Simulation summary

Formula; Space group; Case; Functional; Remark; ΔE with respect to the FM-initialized state [meV per V atom]
VTaSe4; P-6m2; spins alternating (10-10) planes; vdW-DF-cx; doubtful: it includes the strain energy of another functional's geometry; 71.52
PbVO3; P4mm; spins alternating (100) planes; optB86b-vdW; doubtful: it includes the strain energy of another functional's geometry; -2.57